rhombohedral Sb, (0001) slab, 14.7 Å film / PBEsol+SOC (remark: doubtful: the k-mesh, or the interpolation on it, may be too coarse) / density of states within about 0.2 eV of the Fermi energy: 0.134 states/eV per atom
AlSb [Cmcm] / PBE+D4+SOC / density of states within about 0.2 eV of the Fermi energy: 0.335 states/eV per atom / average v_F: 8.291 10⁵ m/s
wilkmanite (Ni3Se4) [C2/m, No. 12], (110) slab, 6.9 Å film / GGA-PBE / density of states within about 0.2 eV of the Fermi energy: 0.529 states/eV per atom
SrCu2Ge2 [I4/mmm], (100) surface, 4.2 Å film / GGA-PBEsol (remark: doubtful) / density of states within about 0.2 eV of the Fermi energy: 0.601 states/eV per atom
TiVSi4 [Amm2] / rev-vdW-DF2 / density of states within about 0.2 eV of the Fermi energy: 0.523 states/eV per atom
MgYAg [P-62m, No. 189], (10-10) slab, 19.6 Å film / optB88-vdW / density of states within about 0.2 eV of the Fermi energy: 0.979 states/eV per atom
MoGe2 [Pnma, No. 62], (100) slab, 12.6 Å film / GGA-PBEsol / density of states within about 0.2 eV of the Fermi energy: 0.484 states/eV per atom
Ni, (111) slab, 8.0 Å film / GGA-PBE / density of states within about 0.2 eV of the Fermi energy: 1.642 states/eV per atom / spin polarization near the Fermi level: -80.10 % / maximum local spin moment: 0.677 μ_B
PtPdGeSi [P21/m, No. 11], (010) slab, 3.6 Å film / RPBE / density of states within about 0.2 eV of the Fermi energy: 0.639 states/eV per atom
NbWSn2S8 [Cm, No. 8], 2D sheet, 2 layers / LDA / density of states within about 0.2 eV of the Fermi energy: 0.393 states/eV per atom
Bi, (11-20) film, about 12 Å thick / GGA-PBE (remark: doubtful) / density of states within about 0.2 eV of the Fermi energy: 0.125 states/eV per atom
RuIr [P-6m2], (11-20) surface, 9.5 Å film / GGA-PBE / density of states within about 0.2 eV of the Fermi energy: 1.374 states/eV per atom